Ti₂Se₅ (space group P-1, triclinic) by r²SCAN+rVV10 -> density ρ 5.27 g/cm^3, formation energy with respect to competing phases 7 meV atom⁻¹, E_coh 4.45 eV per atom
MnFe2O4 (space group Pm) by the RPA on the spins' coupling (on r²SCAN+U's orbitals) -> RPA energy difference ΔE = E(AFM) − E(FM) -181 meV per magnetic atom
RuAlO₄ (space group P2/c, monoclinic) by HSE06 -> computed bandgap energy 1.92 eV
CaSiN₂ (calcium silicon nitride) (space group Cmce, orthorhombic) by derived from r²SCAN and from AFQMC on cohesion (with the RPA's size correction) -> cohesive energy density from auxiliary-field quantum Monte Carlo 0.432 eV/Å³